First-principles data

CsRbGa2TaO5(AsO4) (space group P21), temperature: 300; Boltzmann equation in the hybrid HSE06; mean lattice thermal conductivity in HSE06 at 300 K: 0.88 W/(m K); lattice thermal conductivity in its worst direction at 300 K by the Boltzmann equation in HSE06: 0.74 W/(m K); ratio of the best direction's lattice thermal conductivity to the worst's at 300 K by the Boltzmann equation in HSE06: 1.50; mean width of the phonons, as a share of their frequency, at 300 K by the Boltzmann equation in HSE06: 6.95 %; share of the lattice thermal conductivity that is tunnelling between modes at 300 K by the Boltzmann equation in HSE06: 51.12 %
La2HfO5 (space group Pnma), temperature: 300; Boltzmann equation in the hybrid HSE06; mean lattice thermal conductivity in HSE06 at 300 K: 5.09 W/(m K); lattice thermal conductivity in its worst direction at 300 K by the Boltzmann equation in HSE06: 3.68 W/(m K); ratio of the best direction's lattice thermal conductivity to the worst's at 300 K by the Boltzmann equation in HSE06: 2.13; mean width of the phonons, as a share of their frequency, in HSE06 at 300 K: 2.5 %; share of the lattice thermal conductivity that is tunnelling between modes at 300 K by the Boltzmann equation in HSE06: 8.93 %
As4CuGaSi2 (space group I-4), temperature: 300; Boltzmann equation in the hybrid HSE06; mean lattice thermal conductivity in HSE06 at 300 K: 25.4 W/(m K); lattice thermal conductivity in its worst direction at 300 K by the Boltzmann equation in HSE06: 24.09 W/(m K); ratio of the best direction's lattice thermal conductivity to the worst's at 300 K by the Boltzmann equation in HSE06: 1.08; mean width of the phonons, as a share of their frequency, at 300 K by the Boltzmann equation in HSE06: 0.47 %; share of the lattice thermal conductivity that is tunnelling between modes at 300 K by the Boltzmann equation in HSE06: 0.31 %
O5PbTi2 (space group Pbam), temperature: 300; Boltzmann equation in the hybrid HSE06; mean lattice thermal conductivity in HSE06 at 300 K: 2.14 W/(m K); lattice thermal conductivity in its worst direction at 300 K by the Boltzmann equation in HSE06: 1.76 W/(m K); ratio of the best direction's lattice thermal conductivity to the worst's at 300 K by the Boltzmann equation in HSE06: 1.53; mean width of the phonons, as a share of their frequency, in HSE06 at 300 K: 5.1 %; share of the lattice thermal conductivity that is tunnelling between modes at 300 K by the Boltzmann equation in HSE06: 39.05 %